Compound  Symmetry  Case  Theory  Remark  Result  measured
HMnOI  Cmc21  -  DFT (r2SCAN)  -  mass per unit volume 4.868 g/cc; mean nearest-neighbour distance 1.775 Å; lattice parameter along the a axis 3.767 Å; b-axis length 6.524 Å; unit-cell parameter c 11.04 Å; mean I-site bond distance (CN = 6) 2.928 Å  -
BiLi3O4  I-43m  -  hybrid DFT (HSE06)  -  mass per unit volume 6.006 g/cc; mean nearest-neighbour distance 2.002 Å; lattice parameter along the a axis 8.662 Å; mean Bi-site bond distance (CN = 3) 2.002 Å  -
Zr3NbMg2C2  P3m1  -  DFT (r2SCAN)  -  mass per unit volume 4.980 g/cc; mean nearest-neighbour distance 2.498 Å; lattice parameter along the a axis 3.293 Å; unit-cell parameter c 15.60 Å; mean Mg-site bond distance (CN = 12) 3.287 Å  -
AuLa3O6  P2/m  -  DFT (r2SCAN)  -  mass per unit volume 7.599 g/cc; mean nearest-neighbour distance 2.185 Å; lattice parameter along the a axis 3.988 Å; b-axis length 5.750 Å; unit-cell parameter c 6.976 Å; interaxial angle β in the conventional cell 104.2 °  -
ZrTaSr2O6  R-3  -  DFT (r2SCAN)  -  mass per unit volume 6.674 g/cc; mean nearest-neighbour distance 2.138 Å; lattice parameter along the a axis 5.779 Å; mean Sr-site bond distance (CN = 6) 2.736 Å  -
Zr2TiPd2Si3  Cmc21  -  DFT (r2SCAN)  -  mass per unit volume 6.744 g/cc; mean nearest-neighbour distance 2.501 Å; lattice parameter along the a axis 3.849 Å; b-axis length 10.39 Å; unit-cell parameter c 12.99 Å; mean Pd-site bond distance (CN = 4) 2.443 Å  -
Pd7Fe2  Fmmm  spins alternating (110) planes  DFT (PBEsol)  -  mass per unit volume 11.26 g/cc; mean nearest-neighbour distance 2.631 Å  -
AlTiMg2  P4/mmm  -  DFT (r2SCAN)  -  mass per unit volume 2.804 g/cc; mean nearest-neighbour distance 2.890 Å; lattice parameter along the a axis 4.087 Å; unit-cell parameter c 4.378 Å; mean Al-site bond distance (CN = 12) 2.960 Å  -
Ni3Fe2Mn2  Imm2  -  DFT (PBEsol)  doubtful  mass per unit volume 9.132 g/cc; mean nearest-neighbour distance 2.395 Å; lattice parameter along the a axis 2.430 Å; b-axis length 3.485 Å; unit-cell parameter c 17.07 Å; mean Ni-site bond distance (CN = 14) 2.598 Å  -
MnMoNb6  Cmmm  -  DFT (r2SCAN)  -  mass per unit volume 8.790 g/cc; mean nearest-neighbour distance 2.752 Å  -
MoCr4V2Ta  Pmmm  -  DFT (r2SCAN)  -  mass per unit volume 9.285 g/cc; mean nearest-neighbour distance 2.552 Å; lattice parameter along the a axis 4.165 Å; b-axis length 4.226 Å; unit-cell parameter c 5.962 Å; mean V-site bond distance (CN = 8) 2.574 Å  -
Mg3ZnSe2Te2  R3m  -  DFT (PBEsol)  -  mass per unit volume 4.041 g/cc; mean nearest-neighbour distance 2.599 Å; lattice parameter along the a axis 4.309 Å; unit-cell parameter c 42.28 Å; mean Mg-site bond distance (CN = 4) 2.645 Å  -
K3TaSeTe3  Cm  Cm order with 50% unlike pairs  hybrid DFT (HSE06)  -  mass per unit volume 4.067 g/cc; mean nearest-neighbour distance 2.812 Å  -
CoIrHfSc  F-43m  +2% biaxial strain in the (110) plane  DFT (PBEsol)  -  mass per unit volume 12.15 g/cc; mean nearest-neighbour distance 2.723 Å; shortest Co–neighbor distance in the first coordination shell 2.719 Å; distance from cobalt to the furthest atom in its first coordination sphere 2.805 Å; out-of-plane strain ε⊥ for the (110) orientation -2.000 %  -
BiScCd  P4/nmm  -  DFT (r2SCAN)  -  mass per unit volume 7.658 g/cc; mean nearest-neighbour distance 3.009 Å; lattice parameter along the a axis 4.794 Å; unit-cell parameter c 6.913 Å; mean Cd-site bond distance (CN = 9) 3.231 Å  -
Sn2Au2Np  I4/mmm  -  DFT (PBEsol)  not the ground state  mass per unit volume 12.62 g/cc; mean nearest-neighbour distance 2.845 Å; mean Sn-site bond distance (CN = 5) 2.703 Å  -
Ni3Cr  P63/mmc  -  DFT (PBEsol)  not the ground state  mass per unit volume 8.922 g/cc; mean nearest-neighbour distance 2.459 Å; lattice parameter along the a axis 4.945 Å; unit-cell parameter c 4.009 Å; mean Ni-site bond distance (CN = 12) 2.466 Å  -
Zn2TeSO8  P-4m2  -  hybrid DFT (HSE06)  -  mass per unit volume 2.550 g/cc; mean nearest-neighbour distance 1.667 Å; lattice parameter along the a axis 5.785 Å; unit-cell parameter c 8.140 Å; mean Zn-site bond distance (CN = 4) 1.929 Å  -
Al5NAs2P2  R3m  -  DFT (r2SCAN)  -  mass per unit volume 3.108 g/cc; mean nearest-neighbour distance 2.249 Å; lattice parameter along the a axis 3.788 Å; unit-cell parameter c 46.53 Å; mean P-site bond distance (CN = 4) 2.343 Å  -
Cd2Sn2S3Se  Pmm2  -  hybrid DFT (HSE06)  -  mass per unit volume 4.332 g/cc; mean nearest-neighbour distance 2.645 Å; lattice parameter along the a axis 4.303 Å; b-axis length 8.906 Å; unit-cell parameter c 6.375 Å; mean Sn-site bond distance (CN = 4) 2.820 Å  -
AlCo4Fe2Ge  P4/nmm  -  DFT (r2SCAN)  -  mass per unit volume 8.111 g/cc; mean nearest-neighbour distance 2.448 Å; lattice parameter along the a axis 4.012 Å; unit-cell parameter c 11.37 Å; mean Ge-site bond distance (CN = 8) 2.454 Å  -
fluorite TiO2  Fm-3m  -  DFT (r2SCAN)  -  mass per unit volume 4.789 g/cc; mean nearest-neighbour distance 2.080 Å; lattice parameter along the a axis 4.803 Å; shortest interatomic distance involving Ti 2.080 Å  TiO2 (tetragonal): density = 4.26 g/cm³ (colourless tetragonal form)
NiPtFe6  Fm-3m  +2.25% biaxial strain in the (110) plane  DFT (PBEsol)  -  mass per unit volume 10.32 g/cc; mean nearest-neighbour distance 2.529 Å; shortest Ni–neighbor distance in the first coordination shell 2.529 Å; distance from nickel to the furthest atom in its first coordination sphere 2.617 Å; out-of-plane strain ε⊥ for the (110) orientation -4.267 %  -
rock-salt NpP  -  -  DFT (PBEsol)  -  mass per unit volume 10.68 g/cc; mean nearest-neighbour distance 2.752 Å; lattice parameter along the a axis 5.503 Å; mean P-site bond distance (CN = 6) 2.752 Å  a = 5.61 Å (NaCl type)
InCuIrHf  F-43m  -  DFT (r2SCAN)  -  mass per unit volume 13.69 g/cc; mean nearest-neighbour distance 2.786 Å; lattice parameter along the a axis 6.435 Å; mean Hf-site bond distance (CN = 8) 2.786 Å  -
Au2HgGeS4  Pmn21  -  hybrid DFT (HSE06)  -  mass per unit volume 6.771 g/cc; mean nearest-neighbour distance 2.294 Å; lattice parameter along the a axis 7.822 Å; b-axis length 7.421 Å; unit-cell parameter c 6.721 Å; mean Au-site bond distance (CN = 4) 2.667 Å  -
MgPb2SeTe2  Immm  -  DFT (PBEsol)  -  mass per unit volume 7.244 g/cc; mean nearest-neighbour distance 2.955 Å; lattice parameter along the a axis 4.308 Å; b-axis length 6.311 Å; unit-cell parameter c 13.03 Å; mean Pb-site bond distance (CN = 6) 3.139 Å  -
GaPt2La  P63/mmc  -  DFT (r2SCAN)  -  mass per unit volume 11.97 g/cc; mean nearest-neighbour distance 2.747 Å; lattice parameter along the a axis 4.393 Å; unit-cell parameter c 9.938 Å; mean Pt-site bond distance (CN = 11) 2.964 Å  -
ZrGe5P8  I-4  -  DFT (r2SCAN)  -  mass per unit volume 4.219 g/cc; mean nearest-neighbour distance 2.356 Å; lattice parameter along the a axis 8.866 Å; unit-cell parameter c 7.032 Å; mean P-site bond distance (CN = 3) 2.421 Å  -
AuAg2Te2  C2/m  -  DFT (PBEsol)  -  mass per unit volume 9.540 g/cc; mean nearest-neighbour distance 2.746 Å; lattice parameter along the a axis 11.68 Å; b-axis length 4.978 Å; unit-cell parameter c 9.188 Å; interaxial angle β in the conventional cell 119.5 °  -
Bi6Sc3Y5As2  R-3m  -  DFT (r2SCAN)  -  mass per unit volume 7.259 g/cc; mean nearest-neighbour distance 3.017 Å; lattice parameter along the a axis 8.632 Å; unit-cell parameter c 21.09 Å; mean Bi-site bond distance (CN = 6) 3.050 Å  -
TiCs2F2Cl4  C2/m  -  DFT (r2SCAN)  -  mass per unit volume 3.165 g/cc; mean nearest-neighbour distance 2.376 Å; lattice parameter along the a axis 12.40 Å; b-axis length 7.115 Å; unit-cell parameter c 7.213 Å; interaxial angle β in the conventional cell 125.5 °  -